Simulation summary

## cuprite Cu2O, complex formed by Zn incorporated on the Cu sublattice and Zn incorporated on the Cu sublattice, most favourable atomic arrangement for each defect charge
DD-r2SCAN results
remark: the supercell may bias an open shell's anisotropy; not checked against measurements
biaxial strain coefficient of the defect formation energy ((001) plane, tensile positive), lowest value over all orientations, charge state +1, Fermi energy at the valence-band edge: -31 meV/%
maximum dE_f/dε over defect orientations for biaxial tensile strain in the (001) plane, q = +1, EF at the VBM: 13 meV/%
dE_f/dε for uniaxial stress ∥ [110] (ε > 0 in tension, q = +1, EF = E_VBM, min. over orientations): -15 meV/%
upper limit over orientations of the formation energy vs. tensile strain slope, uniaxial stress along [110], charge +1, Fermi energy at the valence band edge: 4 meV/%

## organosilicate glass (SiCOH) with one methyl group to three Si (modelled as Si30C10O55H30), reaction Si-O + H2S → Si-SH + H-O of one molecule with one Si-O bond, at one 1.62 Å bond picked as typical, with the attacked Si bonded to 4 O, and the leaving O to 2 Si at an angle of 137° to the bond
r2SCAN+rVV10 results
remark: the glass is a bond-switching model
ZPE correction to the energy of the reactant complex (relative to the isolated molecule and pristine glass): 0.07 eV